Calculated properties

the gas-phase dissociative ionization e⁻ + GeF4(OMe2) → GeF4⁺ + Me2O + 2 e⁻ by r²SCAN-D4//ωB97X-D3(BJ) (remark: not checked against measurements) -> 0 K thermochemical threshold energy 14.80 eV
supported Rh_6 cluster on bare MgO(100), lowest form found, unreacted with the surface by r²SCAN+rVV10 (remark: this method missed its lab check) -> E_b/n relative to isolated adatoms (positive = attractive) 2.08 eV, single-atom removal energy, referenced to an isolated adatom on the surface 2.82 eV, formation energy per atom with respect to bulk metal 2.19 eV, E_b/n relative to isolated gas-phase atoms (positive = bound) 3.60 eV, fragmentation energy into adsorbed clusters of 4 and 2 atoms 4.27 eV, fragmentation energy into adsorbed clusters of 3 and 3 atoms 4.68 eV
bare (110) face of molybdenum, reaction [S]* + Mo(CO)6 → [S]Mo(CO)5* + CO at a full inhibitor layer of benzenethiol (bound by PhSH → C6H5* + S* + ½ H2; 2.0 per nm²), 1.54 nm² cell, gas at 10 Pa by transition-state theory on r²SCAN+rVV10 (remark: not checked against measurements; an unconfirmed saddle; with estimated vibrations) -> activation energy for reaction out of the adsorbed state from the Arrhenius equation at 250 °C 0.30 eV, log10 of the forward prefactor in s⁻¹ at 250 °C, with the adsorbed state as the initial state 9.0, log10 k_fwd (k_fwd in s⁻¹, adsorbed reactant) at 250 °C 6.1, log10 of the backward rate constant (s⁻¹) at 250 °C 0.4, log10 of the reaction probability at 250 °C -6.5
InPd5Se (P4/mmm), r2SCAN structure by r2SCAN -> v_F (Fermi-surface average) 4.43 ×10⁵ m/s
aqueous cleavage of the Hf-N bond of Hf(NH2)3-NHHf(NH2)3 (a cluster model of a nitrogen-rich nitride of Hf) by F⁻, 3 further explicit waters, etchant at 1 mol/L, a path on which the metal first binds the new group by ωB97M-V/SMD//B3LYP-D4 (remark: this method missed its lab check; the metal has fewer neighbors than in many solids, so may react far more easily than its film; the metal may hold too few waters; ωB97M-V's barriers on metals are below measured ones; forms with a further bridge, which can be much lower, were left out) -> largest free energy barrier at 25 °C measured from the reactants or any preceding minimum 35.1 kJ mol⁻¹, common logarithm of the transition-state theory (TST) rate per bond per second in 1 molar etchant at 25 °C 6.6
amorphous TiO2 with 4.1 OH per nm², reaction O-H* + Ru(chd)(CO)3 → O-Ru(CO)3(chd·H)* (Ru(chd)(CO)3 = tricarbonyl(1,3-cyclohexadiene)ruthenium), 1.46 nm² cell by r²SCAN+rVV10 (remark: this method missed its lab check on barriers; one patch of a glass that a learned potential made) -> surface reaction barrier starting from the adsorbed state 0.92 eV, TS energy relative to separated reactants -0.01 eV
low-density non-crystalline InGaZnO4 (mass density 5.24 g/cm³), Zn atom (bonded to 4 O; 3.97 Å from the defect) at an O vacancy (charge 0; the missing O was bonded to 2 Ga and 1 Zn; nearest metals Ga at 1.5 Å, Ga at 1.6 Å, Zn at 1.9 Å, Zn at 3.1 Å and Ga at 3.7 Å) by LAK on r²SCAN geometries (remark: such values missed their lab check; a learned potential made the glass) -> ⁶⁷Zn quadrupolar coupling constant C_Q 16.0 MHz
tantalum(V) nitride (Cmcm), substitutional Zr on the Ta site (Zr_Ta), on the 4c site with 6 N neighbours at a mean 2.08 Å, with the pure elements as reservoirs by HSE06 (remark: a hybrid suits this metal reservoir poorly; not checked against measurements) -> defect formation energy at mid-gap -0.39 eV, defect charge state q (E_F at midgap) -1 e, formation energy (charge +3, Fermi level at VBM) -2.37 eV, formation energy (charge -1, Fermi level at VBM) 0.74 eV
zinc blende Al0.67Sc0.33N with Lu on 4.17% of the cation sites, stress-free, one quasi-random Al30Sc16Lu2N48 cell by r²SCAN+rVV10 -> average Bader charge of Al 2.48 e, average Bader charge of Sc 1.86 e, average Bader charge of Lu 1.90 e, average Bader charge of N -2.25 e
halite-type GaN with lutetium replacing 33.3% of the host cations, stress-free, one quasi-random Ga32Lu16N48 cell by HSE06 on r²SCAN+rVV10 geometries (remark: not checked against measurements) -> highest occupied level relative to that of the wurtzite phase, aligned at the anions 0.58 eV, CBM offset from the wurtzite phase with alignment at the anions 0.16 eV
silicon-I, Hf at an interstitial site (Hf_i), charge 0, spin 1, about C3v symmetry, nucleus: Si with 4 Si at 2.33 to 2.35 Å, 4.54 Å from the atom with the most spin, mean of 6 alike by r²SCAN on HSE06 geometries (remark: the ground state is unsure; sensitive to the k-mesh) -> site spin magnetisation (Voronoi-cell integration) 0.009 electrons
ruthenium (P63/mmc), freestanding 0.43-nm-thick (0001)-oriented thin film, 2 atomic layers, 300 K, current along [11-20] by RPBE on rescaled r²SCAN geometries (remark: not checked against measurements) -> ballistic conductance divided by width (G_b/W) 8.77 G₀/nm, area-normalized ballistic conductance 1.58 ×10¹⁵ S/m², ballistic conductance per unit area relative to bulk 1.10, fraction of bulk conductivity at the same constant scattering time 0.798
wurtzite AlN with 8.33% B and 8.33% Y on the cation sublattice, stress-free, one quasi-random Al40B4Y4N48 cell by r²SCAN+rVV10 (remark: this method missed its lab check) -> high-frequency relative permittivity ε_∞ perpendicular to c 4.59, ε_zz^∞ (z ∥ c) 4.69
ZrGa2-type Al2Ti, with the a axis shorter than b by PBEsol (remark: not checked against measurements) -> total Fermi surface area, summed over both spins 16.4 Å⁻², v_F (Fermi-surface average) 4.48 ×10⁵ m/s, DOS at E_F 0.409 states/(eV atom)
vitreous Nb2O5, reaction Nb-O + H2O → Nb-OH + H-O of one molecule with one Nb-O bond, at one 2 Å bond picked as typical, with the attacked Nb bonded to 6 O, and the leaving O to 2 Nb at an angle of 163° to the bond, with the molecule beside it, before it reacts by r²SCAN+rVV10 (remark: a learned potential made the glass; other bonds change too) -> r(Nb_attacked–O_leaving) 2.00 Å, r(Nb_attacked–O_molecule) 5.72 Å, internuclear distance r from the transferred H to the O of the attacking molecule 1.00 Å, distance between the leaving O and the transferred H 4.63 Å
MoCl5 adsorbed on bare Cu(111), coverage 1.14 per nm², intact by rev-vdW-DF2 (remark: the same calculation in r2SCAN+rVV10 missed its lab check) -> E_slab+ads − E_slab − E_ads,free -2.76 eV